Simulation summary

formula & symmetry & case & functional & remark & result \\
\hline
Ni2Si & Pnma & free-standing 0.74 nm thick (010) film, 4 atomic layers, 300 K, current along [001] & PBEsol on rescaled r2SCAN geometries & not checked against measurements & ballistic conductance per width 6.75 G₀/nm; ballistic conductance per cross-sectional area 0.708 ×10¹⁵ S/m²; ratio to the bulk's ballistic conductance per area 1.16; ratio to the bulk's conductivity (at the same constant relaxation time) 0.757 \\
cubic nickel & Fm-3m & freestanding 2.94-nm-thick (100)-oriented thin film, 17-monolayer film, J ∥ [001], 300 K & r2SCAN on rescaled PBEsol geometries & not checked against measurements & ballistic conductance per width (Fermi level shifted by -0.2 eV) 53.7 G₀/nm; ballistic conductance per width (Fermi level shifted by -0.1 eV) 54.8 G₀/nm; ballistic conductance per width (Fermi level shifted by +0.1 eV) 60.8 G₀/nm; ballistic conductance per width (Fermi level shifted by +0.2 eV) 57.5 G₀/nm \\
cubic ScAl$_{2}$ & Fd-3m & freestanding 1.53-nm-thick (111)-oriented thin film, 13 atomic planes, Al termination top and bottom, bulk-truncated d$_{12}$(Al–Sc) = 1.64 Å, 300 K, I ∥ [10-1] & PBEsol on rescaled r2SCAN geometries & not checked against measurements & ballistic conductance per width 7.97 G₀/nm; ballistic conductance per cross-sectional area 0.406 ×10¹⁵ S/m²; ratio to the bulk's ballistic conductance per area 0.745; ratio to the bulk's conductivity (at the same constant relaxation time) 0.639 \\
tetragonal niobium arsenide & I4$_{1}$md & freestanding 2.95-nm-thick (001)-oriented thin film, 20-atomic-layer asymmetric slab, ordered H adsorption on the Nb-terminated top side at 8.3 × 10¹⁴ atoms/cm², 300 K, conduction along the high-conductance in-plane <100> axis & r²SCAN & not checked against measurements; magnetic here, unlike the bulk, perhaps spuriously; its moments are unsure; functionals differ widely on its moments; not relaxed again in its lowest spin state; another spin state competes & ballistic conductance per width (Fermi level shifted by -0.2 eV) 11.8 G₀/nm; ballistic conductance per width (Fermi level shifted by -0.1 eV) 10.2 G₀/nm; ballistic conductance per width (Fermi level shifted by +0.1 eV) 6.01 G₀/nm; ballistic conductance per width (Fermi level shifted by +0.2 eV) 6.64 G₀/nm \\